DFT results

Q: What does transition-state theory on rev-vdW-DF2//r²SCAN+rVV10 give for the reaction [C5H13O2Si]* + HfCp(NMe2)3 → NMe2* + [C5H13O2Si]Hf(C5H5)(NMe2)2* (HfCp(NMe2)3 = (cyclopentadienyl)tris(dimethylamido)hafnium) at a full inhibitor layer of trimethoxy(propyl)silane (bound by Si(nPr)(OMe)3 + H* → SiC5H13O2* + CH4O; 2.5 per nm²) on amorphous HfO2 surface with an OH density of 6.7 nm⁻² (10 Pa gas pressure, 1.19 nm² cell) (remark: not checked against measurements; from a constrained structure, not a true saddle; one patch of a glass that a learned potential made; the final products' energy is unknown; with estimated vibrations)?
A: The log10(r_net / s⁻¹) per site at 150 °C, competing reactions neglected is -39.7, the log10(r_net / s⁻¹) per site at 250 °C, competing reactions neglected is -33.5 and the log10(r_net / s⁻¹) per site at 350 °C, competing reactions neglected is -29.2.

Task: estimate the LDA result for Lu-Ta co-doped m-ZrO2 (P21/c), 3.12 cat% Lu and 3.12 cat% Ta (unstressed, disorder represented by a single Zr30LuTaO64 quasirandom cell).
Answer: direction-averaged clamped-strain static permittivity 19.6, lowest principal low-frequency permittivity at constant strain, electronic plus ionic 15.9, intermediate principal value of the clamped static dielectric tensor 20.4 and ε_max^S (static, largest principal value) 22.4

Task: estimate the DD-PBE0 result for N on O's site in amorphous In-Ga-Zn oxide (In:Ga:Zn = 10:1:1) (at an O site originally bonded to Ga at 1.86 Å, In at 2.18 Å, In at 2.24 Å, In at 2.28 Å) (remark: a learned potential made the glass; not checked against measurements, and a related check on crystals missed; a single hole may be bound too weakly; one site in one model).
Answer: donor level (+1/0) below E_c 0.84 eV, acceptor level (0/-1) below E_c 1.53 eV, donor level (+1/0) above E_v 1.97 eV and acceptor level (0/-1) above E_v 1.29 eV

Task: estimate the optB88-vdW//rev-vdW-DF2 result for CHCHCHCC adsorbed on Al-terminated Al3Ta(110) (remark: the same calculation in rev-vdW-DF2 missed its lab check).
Answer: formation energy with CH4(g) and H2(g) as reference states 6.27 eV

Q: What does HSE06 on r²SCAN geometries give for vacancy-mediated cobalt diffusion in Ti2AlN (P6_3/mmc) (on the Al sublattice, in a pair with one Al vacancy) (remark: a hybrid on so coarse a k-mesh is unreliable in a metal)?
A: The Co magnetic moment in the lowest-energy configuration is 1.95 Bohr magnetons.

Q: What does B2GP-PLYP-D3(BJ)//ωB97X-D3(BJ) give for the electron-induced dipolar dissociation of gaseous RuBr3 into Br⁻ and RuBr2⁺ (remark: not checked against measurements; a ground state's spin is unsure)?
A: The 0 K thermochemical threshold energy is 8.08 eV.

Task: estimate the HSE result for interstitial arsenic in diamond cubic Si (Fd-3m) (charge 0, spin 1/2, about Cs symmetry, nucleus: Si with 4 Si at 2.36 Å, 5.29 Å from the atom with the most spin, mean of 2 alike) (remark: the isotropic part lacks core polarization).
Answer: smallest-magnitude principal value of the ²⁹Si hyperfine tensor -13.8 MHz, ²⁹Si hyperfine parameter A_2 (principal values ordered by magnitude) -14.0 MHz and largest-magnitude principal component of A(²⁹Si) -17.0 MHz

Task: estimate the LDA result for Sc-doped wurtzite GaN with Sc on 50% of cation sites ((0001) growth plane, +2% biaxial strain, disorder represented by a single quasi-random Ga24Sc24N48 supercell) (remark: not checked against measurements).
Answer: kt2 (electromechanical coupling) 42.3 %